Calculated properties

When the reaction Ru(acac)(CO)2* + H2 → RuH(CO)2* + Hacac on amorphous SiO2 with 4.1 OH per nm², carrying the product of O-H* + Ru(acac)2(CO)2 → O-Ru(acac)(CO)2* + Hacac (A = 1.45 nm², P = 10 Pa) is calculated with transition-state theory on r²SCAN+rVV10 (remark: not checked against measurements; one patch of a glass that a learned potential made; the precursor's own reaction is doubtful; the slab has a lower form), the log10(k_des/s⁻¹) of the gaseous product at 250 °C is 4.1 and the log10 γ (γ = reaction probability per collision) at 250 °C is -4.6.